{"compound": "Si", "space_group": "Fd-3m, no. 227", "system": "brittle cleavage along a (111) sheet of P solutes occupying Si lattice sites, 3.9 P per nm² or 1 per 2 primitive cells of the plane, neutral cell, cut between atomic planes 2.36 Å apart, with P in the crystal before cleaving", "method": "r²SCAN", "remark": "estimated from the stress that remains", "expansion normal to the sheet [Å]": -0.16}